In the lab, InN (phase not stated) shows a band gap of 0.7 eV (typical value). B1 InN was studied in PBE+rVV10L, where its computed band gap equals 0.00 eV.
Within PBE, CdIn2SnO6 (space group P-6m2) (with the lattice vectors of CdIn2GeO6) is found to have a computed band gap of 0.00 eV.